transition-state theory on HSE06-D3(BJ)//r2SCAN+rVV10 run on amorphous SiO2 surface bearing 4.1 OH groups per nm², reaction Ru(tmm)(CO)3 → Ru(tmm)(CO)2* + CO (Ru(tmm)(CO)3 = tricarbonyl(trimethylenemethane)ruthenium) at a full inhibitor layer of butanoic acid (bound by nPrCOOH + OH* → C4H7O2* + H2O; 3.4 per nm²), 1.45 nm² surface unit cell, gas-phase pressure of 10 Pa (remark: not checked against measurements; an unconfirmed saddle; one patch of a glass that a learned potential made; the slab has a lower form; with estimated vibrations) finished: activation energy of the reaction from the adsorbed state, from the local Arrhenius slope at 250 °C = 2.04 eV, decadic logarithm of the rate coefficient in s⁻¹ for reaction out of the adsorbed state at 250 °C = -7.8, log10 of the reverse rate constant in s⁻¹ at 250 °C = 11.8, log10 of the reactive sticking coefficient at 250 °C = -19.9